* cubic AlF3: PBE ρ 2.853 g/cc, ⟨d_NN⟩ 1.828 Å, cell parameter a 3.656 Å, average nearest-neighbor distance at the 6-coordinate Al site 1.828 Å [experiment: AlF3 (trigonal, R-3c): density = 3.1 g/cm³]
* Al3PAs2 [P3m1]: LDA (remark: without LO-TO splitting) highest optical phonon frequency at Γ 435 cm^-1
* hexagonal Ni2Ga [P6_3/mmc]: LDA (remark: doubtful) density of electronic states g(E) within roughly 0.2 eV on either side of the Fermi level 0.471 states/eV per atom
* Ag6MnO4 [P63mc]: PBE (remark: doubtful: it includes the strain energy of another functional's geometry) formation enthalpy -0.30 eV atom⁻¹
* CaMgHf2P4 [P4/mmm]: MACE-MPA-0 (machine-learned potential) (remark: without LO-TO splitting) highest optical phonon frequency at Γ 386 cm^-1
* AgNbO3 [Pm-3m]: HSE06@PBE calculated E_g 3.32 eV [experiment: AgNbO3 (phase not stated): band gap = 2.86 eV]
* orthorhombic ordered PbZr0.5Ti0.5O3 [Imm2]: PBEsol+U CBM effective mass 0.34 m0
* 2H-WSe2 [P63/mmc], +3% shear strain between [1-100] and [0001]: r²SCAN calculated E_g 0.98 eV [experiment: unstrained WSe2 (P63/mmc): band gap = 1.2 eV (indirect)]
* elpasolite Cs2KGaF6: mBJ calculated minimum direct band gap 8.960 eV
* orthorhombic ordered NaTa0.5Nb0.5O3 [Amm2], +2.4% uniaxial strain parallel to [010]: MACE-MPA-0 (machine-learned potential) E_strained − E_unstrained 3.950 meV/atom, uniaxial tensile stress (negative in compression) 3.994 GPa
* rhombohedral ordered Ge0.5Sn0.5BrI [R3m], -2.4% uniaxial strain parallel to [1-100]: rev-vdW-DF2 (remark: doubtful) directionally averaged hole effective mass (harmonic mean) 1.840 m0
* Sn4SSe2Te [Pm], on the lattice of Ge4SSe2Te: MS2 calculated E_g 0.00 eV
* cubic Co2FeCd [Fm-3m], in the Co2FeAl lattice: revPBE density of electronic states g(E) within roughly 0.2 eV on either side of the Fermi level 0.803 states/eV per atom, Fermi-surface average of v_F 2.834 10⁵ m/s, electron spin polarization in an energy window around E_F -52.55 %, largest local magnetic moment (spin contribution) 2.660 μ_B
* trigonal ordered Sn0.25Ge0.25Si0.5O2 [P3]: PBEsol atomic volume 18.2 Å^3/atom
* tetragonal RuNiPt2 [P4/mmm], in the RuNiCu2 lattice: PBEsol ⟨d_NN⟩ 2.509 Å, average nearest-neighbor distance at the 12-coordinate Pt site 2.556 Å
* Cr3As2Sb [Pm]: PBE cell parameter a 8.677 Å, b-axis length 3.697 Å, lattice parameter c 13.26 Å, β (conventional cell) 102.3 deg
* trigonal In2AlSb3 [P3m1]: r2SCAN+rVV10 (remark: without LO-TO splitting) highest optical phonon frequency at Γ 315 cm^-1
* monoclinic ordered PbSn2S1.5Se1.5 [P2/m], under biaxial strain of -1.6% in the (001) plane: PBEsol atomic volume 25.3 Å^3/atom
* monoclinic CaBAs [C2/m]: AM05 density of electronic states g(E) within roughly 0.2 eV on either side of the Fermi level 0.744 states/eV per atom
* ordered Hf0.5Zr0.5NBr, nanosheet, ε_yy = +6%, other strain components zero, y in-plane and ⊥ shortest lattice vector: PET-MAD-S 1.6+D3(BJ) (machine-learned potential) E_strained − E_unstrained 30.51 meV/atom, 2D uniaxial stress σ (positive in tension) 8.070 N/m
* karrooite (MgTi2O5), [010], [001] shear strain component = +6.75%: GFN1-xTB (tight binding) E_strained − E_unstrained 8.909 meV/atom, shear stress 4.273 GPa
* Sr2AlSbO6 [Fm-3m], +2.25% uniaxial strain along [110], other dimensions held: LAK CBM effective mass 0.31 m0
* rhombohedral Cu3AsSe3S [R3m]: PBEsol density of electronic states g(E) within roughly 0.2 eV on either side of the Fermi level 0.605 states/eV per atom
* monoclinic ordered HfSSe0.5Te0.5 [Pm], -1.5% uniaxial strain parallel to [010]: PBE+D3(BJ) cell parameter a 6.273 Å, b-axis length 3.519 Å, lattice parameter c 13.02 Å, ρ 7.256 g/cc, ⟨d_NN⟩ 2.596 Å, minimum distance from Te to its nearest neighbors 2.837 Å
* rock-salt MgS [Fm-3m]: PBEsol static k value 14.5 [experiment: static permittivity = 11 (rock salt)]
* hexagonal Hf3Pt [P6_3/mmc], at 2.5 gigapascals: PBEsol atomic volume 18.8 Å^3/atom
* rhombohedral ReCl6 [R-3]: PBEsol density of electronic states g(E) within roughly 0.2 eV on either side of the Fermi level 0.588 states/eV per atom, electron spin polarization in an energy window around E_F 77.47 %, largest local magnetic moment (spin contribution) 0.816 μ_B
* trigonal Sc3C2F [P-3m1]: TASK CBM effective mass 0.50 m0
* tetragonal Zr3NbO8 [P4/mmm], at 4.5 gigapascals: WC (remark: doubtful) density of electronic states g(E) within roughly 0.4 eV on either side of the Fermi level 0.274 states/eV per atom
* trigonal ordered WSnS0.5Se3.5 [P3m1]: rev-vdW-DF2 cell parameter a 3.501 Å, lattice parameter c 25.41 Å, ρ 7.325 g/cc, ⟨d_NN⟩ 2.635 Å
* tetragonal ZnNi2O4 [I4_1/a]: PBEsol atomic volume 9.7 Å^3/atom
* monoclinic ordered WSnS2.5Se1.5 [Cm]: revTPSS (remark: doubtful: the average over energy may be far from the value at the Fermi level itself, and can even change the other way) density of electronic states g(E) within roughly 0.4 eV on either side of the Fermi level 0.358 states/eV per atom